PBEsol run on orthorhombic Mg3Hf2ZrNi3 intermetallic [Amm2] finished: density of states within about 0.4 eV of the Fermi level = 0.832 states/eV per atom, energy of mixing from MgZrNi and MgHfNi in the P-62m structure = 0.085 meV/atom
PBEsol run on LiTi3O6 [R3], neutral Ti-on-Li antisite, 40-atom cell finished: density of states within about 0.4 eV of the Fermi level = 0.457 states/eV per atom, net spin moment of the cell = 0.000 μB, largest spin moment on one atom = 0.000 μB
mBEEF run on orthorhombic Fe3Co4NiB4 (iron cobalt nickel boride) [Amm2] finished: density of states within about 0.4 eV of the Fermi level = 0.559 states/eV per atom, spin polarisation near the Fermi level = -52.99 %, largest spin moment on one atom = 2.518 μB
HISS run on Sc2InS4 [I41/amd], O substituting for S, 1 in 16 finished: density of states within about 0.4 eV of the Fermi level = 0.054 states/eV per atom
PBEsol run on tetragonal Sc2Ti2Sn2O (scandium titanium tin oxide) [I4/mmm], Cl incorporated on the O sublattice (Cl_O), 1 in 5 finished: density of states within about 0.4 eV of the Fermi level = 0.840 states/eV per atom
r2SCAN run on trigonal Sn3Si11C2 [P3m1], P incorporated on the Si sublattice (P_Si) (site 10 of 11), 9.09% P finished: density of states within about 0.4 eV of the Fermi level = 0.188 states/eV per atom
r2SCAN+rVV10 run on hexagonal Co6ZrSi4 (cobalt zirconium silicide) [P-6m2], neutral Si-on-Co antisite (Si_Co) (12-fold site), 33-atom cell finished: density of states within about 0.4 eV of the Fermi level = 0.568 states/eV per atom
r2SCAN run on tetragonal NpAsTe [P4/nmm] finished: density of states within about 0.4 eV of the Fermi level = 1.062 states/eV per atom, spin polarisation near the Fermi level = 83.42 %, largest spin moment on one atom = 3.487 μB
mBEEF run on cubic MnAl intermetallic [Pm-3m], Sc incorporated on the Mn sublattice (Sc_Mn), 1 in 16 finished: density of states within about 0.4 eV of the Fermi level = 0.647 states/eV per atom, spin polarisation near the Fermi level = -25.17 %, net spin moment of the cell = 42.99 μB, largest spin moment on one atom = 3.046 μB
OFR2 run on tetragonal NbNiSi2 (niobium nickel silicide) [P4/nmm] finished: density of states within about 0.4 eV of the Fermi level = 0.528 states/eV per atom, spin polarisation near the Fermi level = -8.66 %, largest spin moment on one atom = 0.322 μB
HSEsol run on Ti2GaC MAX phase [P63/mmc], Sc incorporated on the Ti sublattice (Sc_Ti), 1 in 16 finished: density of states within about 0.4 eV of the Fermi level = 0.285 states/eV per atom
r2SCAN run on FeSi-type PdAl, Hf incorporated on the Pd sublattice (Hf_Pd), 1 in 16 finished: density of states within about 0.4 eV of the Fermi level = 0.239 states/eV per atom